DFT results

We ran DFT-r2SCAN on MnPt4 (I4/m) and found that its magnetic moment is 0.0 μB per atom.

We ran DFT-r2SCAN on LuPaO4 (P4/mmm) and found that its elastic shear modulus is 95 GPa and its modulus of elasticity is 249 GPa.